First-principles data

With r²SCAN+rVV10, we obtain for Ba₃Hf₂O₇ (space group I4/mmm, tetragonal) a shear modulus of 76 GPa and a Young's modulus E of 193 GPa.
Calculations on CaMnO2 (space group R-3m) with r²SCAN yield a V/N of 12.2 Å³ per atom.
Calculations on the (001) surface plane of CdInCl₃ (space group Pnma, orthorhombic) with r²SCAN+rVV10 (remark: perhaps lowered by a distortion) yield a specific surface energy of 0.42 J m-2.
Calculations on Rh₃Si (space group I4/mcm, tetragonal) with r²SCAN yield a mass per unit volume of 10.49 g cm⁻³, a ΔE vs. competing phases of 45 meV per atom, a cohesion energy of 5.76 eV per atom and an electronic density of states at the Fermi level N(E_F) of 0.80 per eV per atom.
With r²SCAN, we obtain for Nd₃Os₄Ge₁₃ (space group Pm3̄n, cubic) a mass per unit volume of 9.35 g cm⁻³, a ΔE vs. competing phases of 66 meV per atom and an electronic density of states at the Fermi level N(E_F) of 0.42 per eV per atom.
With r²SCAN, we obtain for the (10-1) surface of Pd3Bi4 (space group C2/m) a specific surface energy of 0.58 J m-2.
With HSE, we obtain for Ag₂CdSnSe₃S (space group Cm, monoclinic) a computed band gap E_g of 0.82 eV.
With HSE, we obtain for Mg3Te2Se (space group Cc) a computed band gap E_g of 3.20 eV.
With HSE, we obtain for GaAsO₄ (space group Pnma, orthorhombic) a computed band gap E_g of 4.69 eV.
Calculations on the (001) surface plane of Cd₅(SH)S₄Cl (space group Pm, monoclinic) with r²SCAN+rVV10 (remark: from the mean of two unlike faces) yield an E_vac − E_CBM (semilocal DFT) of 4.90 eV and a semilocal ionization energy of 6.72 eV.
Calculations on Sc₂TeSe (space group R3̄m, rhombohedral) with r²SCAN yield a mass per unit volume of 5.39 g cm⁻³, a ΔE vs. competing phases of 58 meV per atom, a cohesion energy of 4.77 eV per atom and an electronic density of states at the Fermi level N(E_F) of 0.56 per eV per atom.
Calculations on Y₆Pt₇Cu (space group R3̄, rhombohedral) with r²SCAN yield a net magnetic moment μ of 0.00 μB per atom.